Simulation summary

PBEsol predicts that neutral interstitial sulfur (S<sub>i</sub>) in rhombohedral MnSnIn<sub>4</sub>S<sub>8</sub> [R3m, rhombohedral] (28-atom host supercell) (remark: not the ground state) has a greatest distance moved by any host atom of 1.591 Å.